{"formula": "CaAl2C2", "sg": "P-3m1", "xc": "RPA@r²SCAN", "formation energy [eV/atom]": -0.39}
{"formula": "Cd5HgSe6", "sg": "P31m", "xc": "DFT-LDA", "remark": "doubtful: it includes the strain energy of another functional's geometry", "formation energy [eV/atom]": -0.46}
{"formula": "MnBi2O6", "sg": "P-31m", "xc": "r2SCAN meta-GGA", "remark": "not the ground state", "formation energy [eV/atom]": -1.10}
{"formula": "SnSbTe3", "sg": "P21/m", "xc": "SCAN", "remark": "doubtful: it includes the strain energy of another functional's geometry", "formation energy [eV/atom]": -0.12}
{"formula": "MgZnGe2As4", "sg": "I-4", "xc": "r²SCAN-L", "formation energy [eV/atom]": -0.26}
{"formula": "In4AlN5", "sg": "Imm2", "xc": "DFT (PBEsol)", "formation energy [eV/atom]": -0.25}
{"formula": "ScPdAg", "sg": "Cmcm", "xc": "PET-MAD-S 1.6 (machine-learned potential)", "formation energy [eV/atom]": -0.62}
{"formula": "HfTaSi", "sg": "Ima2", "xc": "SOGGA", "formation energy [eV/atom]": -0.75}
{"formula": "Sc2InC", "sg": "R-3m", "xc": "r2SCAN meta-GGA", "formation energy [eV/atom]": -0.72}
{"formula": "PbCaF4", "sg": "I41/amd", "xc": "PET-MAD-S 1.6 (machine-learned potential)", "formation energy [eV/atom]": -3.41}
{"formula": "ZrSiO4 (zirconium(IV) silicate)", "sg": "I-4m2", "xc": "r2SCAN meta-GGA", "formation energy [eV/atom]": -3.25, "expt.": "ZrSiO4 (zircon, I41/amd): formation enthalpy -2033.4 kJ/mol (298 K)"}
{"formula": "Mg2Cd2STe3", "sg": "Cm", "xc": "DFT (PBEsol)", "formation energy [eV/atom]": -0.68}
{"formula": "CdAg2SnTe4", "sg": "I-42m", "xc": "DFT-LDA", "remark": "doubtful: it includes the strain energy of another functional's geometry", "formation energy [eV/atom]": -0.11}
{"formula": "Nb2CN", "sg": "Pmmn", "xc": "WC", "remark": "doubtful: it includes the strain energy of another functional's geometry", "formation energy [eV/atom]": -1.05}
{"formula": "MgTaPt2", "sg": "Pmm2", "xc": "MS2", "remark": "doubtful: it includes the strain energy of another functional's geometry", "formation energy [eV/atom]": -0.67}
{"formula": "Ca3TaN3", "sg": "Cmcm", "xc": "PET-OMat-S (machine-learned potential)", "formation energy [eV/atom]": -1.11}
{"formula": "Sr2Ag2PAs", "sg": "P-6m2", "xc": "PET-OMat-S (machine-learned potential)", "formation energy [eV/atom]": -0.77}
{"formula": "Mg2ZrCu4Ge", "sg": "P4/mmm", "xc": "SevenNet-0 (machine-learned potential)", "formation energy [eV/atom]": -0.08}
{"formula": "ScTiSnN", "sg": "P-6m2", "xc": "SevenNet-0 (machine-learned potential)", "formation energy [eV/atom]": -1.20}
{"formula": "BaZrSb2O8", "sg": "P-3m1", "xc": "r²SCAN+D3(BJ)-ATM", "formation energy [eV/atom]": -2.22}
{"formula": "Rb2TlKH4", "sg": "Cmmm", "xc": "RPA@r²SCAN", "formation energy [eV/atom]": -0.06}
{"formula": "AgBSeS", "sg": "Cc", "xc": "HSE06 hybrid DFT", "remark": "doubtful: it relaxed to a cell whose proportions differ from the given one's by over 8%", "formation energy [eV/atom]": -0.25}
{"formula": "Hg2CdZnTe4", "sg": "I-4", "xc": "r²SCAN+D4", "formation energy [eV/atom]": -0.36}
{"formula": "ScPtRhIn", "sg": "F-43m", "xc": "DFT-LDA", "formation energy [eV/atom]": -0.88}